DFT results

With r²SCAN, we obtain for Nd3NiAlS7 (space group P63) (at 300 K) a lattice thermal conductivity within one 100 nm grain (a) of 1.0 W/(m K), a lattice thermal conductivity within one 100 nm grain (b) of 1.0 W/(m K) and a lattice thermal conductivity within one 100 nm grain (c) of 1.7 W/(m K).